Within r2SCAN+rVV10, orthorhombic CsSrPSe₄ in Pnma, no. 62 is found to have a formation energy of -1.2 eV/atom.
Within r2SCAN+rVV10, monoclinic GeBrF in P2₁, no. 4 is found to have a formation energy of -1.4 eV/atom.